crystal & symmetry & case & theory & remark & result \\
\hline
(Zn, H) co-doped anatase TiO$_2$ (1 Zn_Ti + 2 H_i in 8 f.u.) & - & lowest-energy config. found, stress = 0, SG P1, ideal anatase axes, a ≤ b, single domain, const. strain, T = 0 K & DFT-PBEsol & the same calculation in r2SCAN+rVV10 missed its lab check & mean static relative permittivity 53.4; static relative permittivity along the a axis 72.0; static relative permittivity along the b axis 64.1; static dielectric constant along c 24.1 \\
bixbyite In2O3 & Ia-3 & interstitial H & DFT-r2SCAN & - & Q$_{Bader}$(H), q = +1 0.60 e \\